DFT results

Ag2TeI6 (R-3) by rVV10 (remark: without LO-TO splitting) -> top zone-centre optical mode 139 cm^-1
Hf2SnS2Se4 (P3m1), +1% uniaxial strain along [11-20] by r2SCAN+D3(BJ) -> energy relative to the unstrained structure 0.912 meV/atom, σ_uniaxial (tensile > 0) 1.180 GPa
ScI3 (R-3), -3% biaxial strain in the (0001) plane by DFT (LDA) -> lowest zone-center optical phonon frequency (negative if imaginary) 48.08 cm^-1
IrRhZnAl (F-43m) by DFT-HSE06 -> average DOS within approximately ±0.2 eV of the Fermi level 0.190 states/eV per atom, average Fermi velocity 12.05 10⁵ m/s, modulus of rigidity (Hill average) 118.5 GPa, Young's modulus E in the Hill approximation 302.3 GPa, elastic stiffness constant C11 370.0 GPa, elastic stiffness constant C12 152.0 GPa
Pt3Ag2Cu (P-3m1), +1% uniaxial strain along [11-20] by DFT-PBEsol -> average DOS within approximately ±0.2 eV of the Fermi level 0.422 states/eV per atom, energy relative to the unstrained structure 1.155 meV/atom, σ_uniaxial (tensile > 0) 2.384 GPa
TaB4 (P63/mmc) by SevenNet-l3i5 (machine-learned potential) -> modulus of rigidity (Hill average) 136.6 GPa, Young's modulus E in the Hill approximation 352.4 GPa, elastic stiffness constant C11 426.4 GPa, elastic stiffness constant C12 138.3 GPa, elastic stiffness constant C13 167.9 GPa, elastic stiffness constant C33 831.4 GPa
Au2SnGeBr6 (R-3) by MACE-MPA-0+D3(BJ) (machine-learned potential) -> cell volume per atom 30.7 Å^3/atom
Fe3GaAl2 (P4/mmm), -3.6% biaxial strain in the (001) plane by PET-OMat-S (machine-learned potential) -> energy relative to the unstrained structure 16.32 meV/atom, ⟨σ∥⟩ (tension positive) -5.518 GPa
BaSrRhGe (R3m) by optB88-vdW -> average DOS within approximately ±0.2 eV of the Fermi level 1.120 states/eV per atom, average Fermi velocity 1.928 10⁵ m/s
ZnPbF6 (R-3), +3% uniaxial strain along [1-100], other dimensions held by G0W0+BSE -> lowest direct exciton binding energy 0.992 eV, 589 nm refractive index with excitonic contributions included 1.578
Ta3Fe (P4/mmm) by PBEsol+SOC -> total magnetic moment per atom 0.12 μ_B/atom
Cd2Ni3Si (R-3m) by DFT-PBEsol -> lowest zone-center optical phonon frequency (negative if imaginary) 108.6 cm^-1
Ba2CaAu (P4/mmm) by DFT-HSE06 -> average DOS within approximately ±0.2 eV of the Fermi level 0.994 states/eV per atom, average Fermi velocity 3.113 10⁵ m/s, modulus of rigidity (Hill average) 10.18 GPa, Young's modulus E in the Hill approximation 25.83 GPa, elastic stiffness constant C11 38.14 GPa, elastic stiffness constant C12 7.60 GPa
SrOs2O6 (P-31m) by DFT-r2SCAN -> unit cell dimension a 5.305 Å, unit-cell edge length c 5.129 Å, calculated density 7.494 g/cm3, mean nearest-neighbor separation 2.012 Å, d_min(Os–first shell) 1.946 Å, maximum first-shell Os–neighbour separation r_max 1.946 Å
In3Al2As3P2 (R3m) by PBE0 -> calculated Eg^dir 1.956 eV
ZnH2CdO2Cl2 (P3m1) by MACE-MPA-0+D3(BJ) (machine-learned potential) -> cell volume per atom 13.7 Å^3/atom